Computed values

crystal; space group; method; result
LiNi4As2; P42/mnm; DFT-r2SCAN; "theoretical density 7.13 g/cc; decomposition energy (negative if stable) 9 meV per atom; E_coh per atom 4.07 eV per atom; density of states at the Fermi level 0.61 per eV per atom"
indium chromium oxide (In2Cr3O8); C2/m; DFT-r2SCAN; "theoretical density 5.90 g/cc; decomposition energy (negative if stable) 21 meV per atom; E_coh per atom 5.05 eV per atom"